DFT results

formula	space group	case	method	remark	result
α-cristobalite SiO2 (101) with silanol number αOH = 4.9 nm⁻² (single silanols)	-	N atom (in C4H14N3Sn; bonded to 2 C and Sn; one of 2 alike) of the adsorbed product of the step O-Sn(NMe2)3* + NH3 → O-Sn(NH2)(NMe2)2* + HNMe2 (earlier: Sn(NMe2)4 binds at O-H and loses NMe2 as HNMe2), 0.61 nm⁻² coverage	r²SCAN+rVV10	the product may have lower forms	bond length N-C 1.46 Å; bond length N-Sn 2.02 Å; height above the adsorbate-free surface's top heavy atom 2.7 Å
amorphous HfO2 with 6.7 OH per nm²	-	N atom (bonded to 2 C and Zr; one of 2 alike) of intact adsorbed Zr(NMe2)4, coverage 0.84 per nm²	r²SCAN+rVV10	one small patch, and a learned potential made the glass; at best metastable, as a reacted form is lower; a bond of the surface opens	bond length N-C 1.45 Å; bond length N-Zr 2.09 Å; height above the adsorbate-free surface's top heavy atom 3.6 Å
4H-CSi	P63mc	interstitial nitrogen next to interstitial nitrogen (N_i–N_i), 4H, q = 0, C1 defect symmetry	PBEsol at r²SCAN's lattice	-	bond length N-C (the shortest at the defect) 1.431 Å; bond length N-C (the 2nd shortest at the defect) 1.451 Å
Ru(0001) slab with an ordered (2×2) overlayer of O adatoms in threefold hcp positions (¼ monolayer)	-	N atom (bonded to 3 C and Al) of intact adsorbed AlH3(NMe3), 0.99 nm⁻² coverage	r²SCAN+rVV10	at best metastable, as a reacted form is lower	bond length N-C 1.47 Å; bond length N-Al 2.14 Å; height above the adsorbate-free surface's top heavy atom 2.9 Å